| Compound | Case | Method | Remark | Result |
|---|---|---|---|---|
| low-density a-InGaZnO4 (ρ = 5.53 g/cm³) | In atom (neighbours O at 2.04, 2.17, 2.28, 2.45 and 2.47 Å; nearest metal Zn at 2.80 Å; 2.12 Å from the defect) with the most spin in its sphere at an O vacancy holding one H (charge 0; as H on metal; the missing O was bonded to 1 In and 2 Zn; nearest metals Zn at 1.3 Å, Zn at 2.1 Å, In at 2.1 Å, Ga at 3.1 Å and Zn at 3.7 Å) | r2SCAN meta-GGA | a learned potential made the glass; it may ionize in a larger cell; this form is never the stable one in HSE06 | local s spin magnetization inside the PAW sphere 0.125 electrons; p-electron spin moment of the atom within its PAW sphere 0.058 electrons; d-orbital spin population in the atom's PAW sphere 0.005 electrons |
| a-InGaO (In:Ga = 1:2) | In atom (neighbours O at 2.06, 2.09, 2.10, 2.14 and 2.22 Å; nearest metal Ga at 3.13 Å; 2.52 Å from the defect) at interstitial H (charge 0; as H on metal; nearest metals Ga at 2.1 Å, Ga at 2.5 Å, In at 2.5 Å, Ga at 2.6 Å and Ga at 3.1 Å) | r2SCAN meta-GGA | a learned potential made the glass; this form is never the stable one in HSE06 | local s spin magnetization inside the PAW sphere -0.004 electrons; p-electron spin moment of the atom within its PAW sphere -0.004 electrons; d-orbital spin population in the atom's PAW sphere 0.001 electrons |
| amorphous InGaZnO_x (In/Ga/Zn molar ratio 1/4/1) | Ga atom (neighbours O at 1.86, 1.89, 2.01 and 2.27 Å; nearest metal Zn at 3.00 Å; 1.81 Å from the defect) with the most spin in its sphere at an O vacancy holding one H (charge 0; as H on metal; the missing O was bonded to 2 Ga and 1 Zn; nearest metals Ga at 1.8 Å, Ga at 2.0 Å, Zn at 2.1 Å, Ga at 2.9 Å and Ga at 3.6 Å) | r2SCAN meta-GGA | a learned potential made the glass; it may ionize in a larger cell; this form is never the stable one in HSE06 | local s spin magnetization inside the PAW sphere 0.191 electrons; p-electron spin moment of the atom within its PAW sphere 0.106 electrons; d-orbital spin population in the atom's PAW sphere -0.001 electrons |
| amorphous In-Ga-Zn oxide (In:Ga:Zn = 1:2:1) | Ga atom (neighbours O at 1.82, 1.89, 1.90 and 1.92 Å; nearest metal Zn at 3.03 Å; 4.65 Å from the defect) at an O vacancy (charge +1; the missing O was bonded to 2 Ga and 1 Zn; nearest metals Ga at 1.6 Å, Zn at 2.6 Å, Ga at 2.7 Å, Ga at 2.9 Å and Ga at 3.1 Å) | LAK on r2SCAN geometries | a learned potential made the glass; this form is never the stable one in HSE06 | local s spin magnetization inside the PAW sphere 0.005 electrons; p-electron spin moment of the atom within its PAW sphere 0.004 electrons; d-orbital spin population in the atom's PAW sphere 0.002 electrons |
| amorphous InGaZnO_x (In/Ga/Zn molar ratio 5/1/3) | In atom (neighbours O at 2.01, 2.11, 2.15, 2.20 and 2.28 Å; nearest metal In at 3.30 Å; 4.87 Å from the defect) at an O vacancy (charge +1; the missing O was bonded to 2 In, 1 Ga and 1 Zn; nearest metals In at 2.1 Å, Zn at 2.3 Å, In at 2.6 Å, In at 3.2 Å and Ga at 3.2 Å) | r2SCAN meta-GGA | a learned potential made the glass; it may ionize in a larger cell; this form is never the stable one in HSE06 | local s spin magnetization inside the PAW sphere 0.003 electrons; p-electron spin moment of the atom within its PAW sphere 0.001 electrons; d-orbital spin population in the atom's PAW sphere 0.001 electrons |
| a-GaZnO (Ga:Zn = 1:2) | Zn atom (neighbours O at 1.90, 1.94 and 2.11 Å; nearest metal Ga at 2.61 Å; 5.11 Å from the defect) at an O vacancy holding one H (charge 0; as H on metal; the missing O was bonded to 1 Ga and 2 Zn; nearest metals Zn at 1.4 Å, Zn at 2.0 Å, Ga at 2.6 Å, Ga at 3.2 Å and Zn at 3.5 Å) | r2SCAN meta-GGA | a learned potential made the glass; this form is never the stable one in HSE06 | local s spin magnetization inside the PAW sphere 0.049 electrons; p-electron spin moment of the atom within its PAW sphere 0.057 electrons; d-orbital spin population in the atom's PAW sphere 0.019 electrons |
| amorphous In-Ga-Zn oxide (In:Ga:Zn = 1:3:2) | Ga atom (neighbours O at 1.81, 1.88 and 1.90 Å; nearest metal Zn at 2.92 Å; 1.73 Å from the defect) with the most spin in its sphere at an O vacancy (charge +1; the missing O was bonded to 2 Ga and 1 Zn; nearest metals Ga at 1.7 Å, Ga at 1.8 Å, Zn at 2.0 Å, Ga at 2.7 Å and Zn at 3.4 Å) | r2SCAN meta-GGA | a learned potential made the glass; this form is never the stable one in HSE06 | local s spin magnetization inside the PAW sphere 0.085 electrons; p-electron spin moment of the atom within its PAW sphere 0.105 electrons; d-orbital spin population in the atom's PAW sphere 0.009 electrons |
| a-GaZnO (Ga:Zn = 1:5) | Zn atom (neighbours O at 1.92, 1.95 and 1.96 Å; nearest metal Zn at 2.53 Å; 2.19 Å from the defect) with the most spin in its sphere at an O vacancy (charge +1; the missing O was bonded to 5 Zn; nearest metals Zn at 2.2 Å, Zn at 2.2 Å, Zn at 2.3 Å, Zn at 2.4 Å and Zn at 2.7 Å) | HSE06 on r2SCAN geometries | a learned potential made the glass; it may ionize in a larger cell; this form is never the stable one in HSE06 | local s spin magnetization inside the PAW sphere 0.057 electrons; p-electron spin moment of the atom within its PAW sphere 0.049 electrons; d-orbital spin population in the atom's PAW sphere 0.009 electrons |
| amorphous Ga2O3 | H atom (neighbours Ga at 1.61 Å (which has 4 O), Ga at 1.76 Å (3 O); nearest O at 2.55 and 2.56 Å) at an O vacancy holding one H (charge 0; as H on metal; the missing O was bonded to 3 Ga; nearest metals Ga at 1.7 Å, Ga at 1.8 Å, Ga at 2.1 Å, Ga at 3.4 Å and Ga at 3.4 Å) | HSE06 on r2SCAN geometries | a learned potential made the glass; this form is never the stable one in HSE06 | local s spin magnetization inside the PAW sphere 0.029 electrons |
| amorphous InGaZnO_x (In/Ga/Zn molar ratio 1/1/2) | Ga atom (neighbours O at 1.80, 1.81, 1.84 and 1.93 Å; nearest metal Zn at 3.07 Å; 4.36 Å from the defect) at an O vacancy (charge +1; the missing O was bonded to 2 Ga and 1 Zn; nearest metals Ga at 1.7 Å, Ga at 2.2 Å, Ga at 3.1 Å, Zn at 3.3 Å and Zn at 3.4 Å) | LAK on r2SCAN geometries | a learned potential made the glass; this form is never the stable one in HSE06 | local s spin magnetization inside the PAW sphere 0.004 electrons; p-electron spin moment of the atom within its PAW sphere 0.005 electrons; d-orbital spin population in the atom's PAW sphere 0.002 electrons |
| a-GaZnO (Ga:Zn = 2:1) | Zn atom (neighbours O at 1.93, 1.96, 1.96 and 2.00 Å; H at 1.71 Å; nearest metal Ga at 2.88 Å; 1.71 Å from the defect) at interstitial H (charge 0; as H on metal; nearest metals Zn at 1.7 Å, Ga at 1.9 Å, Ga at 2.6 Å, Zn at 2.8 Å and Ga at 3.4 Å) | LAK on r2SCAN geometries | a learned potential made the glass; the structure isn't a minimum in HSE06; this form is never the stable one in HSE06 | local s spin magnetization inside the PAW sphere -0.011 electrons; p-electron spin moment of the atom within its PAW sphere -0.002 electrons; d-orbital spin population in the atom's PAW sphere 0.100 electrons |
| amorphous InGaZnO_x (In/Ga/Zn molar ratio 2/1/1) | In atom (neighbours O at 2.04, 2.12, 2.18, 2.27 and 2.27 Å; nearest metal Ga at 3.03 Å; 2.42 Å from the defect) at an O vacancy (charge +1; the missing O was bonded to 2 In and 1 Ga; nearest metals Ga at 1.8 Å, In at 2.1 Å, In at 2.4 Å, In at 2.8 Å and Ga at 3.4 Å) | r2SCAN meta-GGA | a learned potential made the glass; this form is never the stable one in HSE06 | local s spin magnetization inside the PAW sphere 0.003 electrons; p-electron spin moment of the atom within its PAW sphere 0.002 electrons; d-orbital spin population in the atom's PAW sphere 0.001 electrons |
| amorphous Ga-Zn oxide (Ga:Zn = 5:1) | O atom (neighbours Ga at 1.77 Å (which has 4 O), Ga at 1.85 Å (4 O); 2.72 Å from the defect) at an O vacancy holding one H (charge 0; as H on metal; the missing O was bonded to 3 Ga; nearest metals Ga at 1.7 Å, Ga at 2.2 Å, Ga at 2.3 Å, Zn at 3.2 Å and Ga at 3.5 Å) | HSE06 on r2SCAN geometries | a learned potential made the glass; this form is never the stable one in HSE06 | local s spin magnetization inside the PAW sphere 0.003 electrons; p-electron spin moment of the atom within its PAW sphere 0.039 electrons |
| amorphous In-Ga-Zn oxide (In:Ga:Zn = 1:1:4) | Zn atom (neighbours O at 1.92, 1.95, 1.99 and 2.12 Å; nearest metal Ga at 2.87 Å; 2.28 Å from the defect) at an O vacancy holding one H (charge 0; as H on metal; the missing O was bonded to 4 Zn; nearest metals Zn at 1.5 Å, Zn at 2.3 Å, Zn at 2.9 Å, Zn at 3.1 Å and Zn at 3.2 Å) | HSE06 on r2SCAN geometries | a learned potential made the glass; it may ionize in a larger cell; this form is never the stable one in HSE06 | local s spin magnetization inside the PAW sphere 0.004 electrons; p-electron spin moment of the atom within its PAW sphere 0.005 electrons; d-orbital spin population in the atom's PAW sphere 0.006 electrons |
| a-InZnO (In:Zn = 1:3) | Zn atom (neighbours O at 1.95, 1.98 and 2.04 Å; nearest metal Zn at 2.81 Å; 1.84 Å from the defect) with the most spin in its sphere at an O vacancy (charge +1; the missing O was bonded to 2 In and 2 Zn; nearest metals Zn at 1.8 Å, In at 2.1 Å, Zn at 2.2 Å, In at 2.9 Å and Zn at 3.0 Å) | HSE06 on r2SCAN geometries | a learned potential made the glass; it may ionize in a larger cell; this form is never the stable one in HSE06 | local s spin magnetization inside the PAW sphere 0.067 electrons; p-electron spin moment of the atom within its PAW sphere 0.050 electrons; d-orbital spin population in the atom's PAW sphere -0.002 electrons |
| a-InZnO (In:Zn = 1:1) | O atom (neighbours Zn at 2.02 Å (which has 4 O), Zn at 2.02 Å (4 O), Zn at 2.06 Å (4 O), In at 2.14 Å (4 O); 2.36 Å from the defect) at an O vacancy (charge +1; the missing O was bonded to 2 In and 2 Zn; nearest metals Zn at 1.9 Å, In at 2.0 Å, In at 2.1 Å, Zn at 2.3 Å and Zn at 3.1 Å) | r2SCAN meta-GGA | a learned potential made the glass; it may ionize in a larger cell; this form is never the stable one in HSE06 | local s spin magnetization inside the PAW sphere 0.006 electrons; p-electron spin moment of the atom within its PAW sphere 0.042 electrons |
| a-GaZnO (Ga:Zn = 1:1) | Ga atom (neighbours O at 1.81, 1.84 and 1.85 Å; nearest metal Ga at 3.03 Å; 1.92 Å from the defect) at an O vacancy (charge +1; the missing O was bonded to 2 Ga and 1 Zn; nearest metals Ga at 1.9 Å, Ga at 1.9 Å, Ga at 3.5 Å, Ga at 3.6 Å and Zn at 3.6 Å) | HSE06 on r2SCAN geometries | a learned potential made the glass; the structure isn't a minimum in HSE06; this form is never the stable one in HSE06 | local s spin magnetization inside the PAW sphere 0.030 electrons; p-electron spin moment of the atom within its PAW sphere 0.053 electrons; d-orbital spin population in the atom's PAW sphere 0.014 electrons |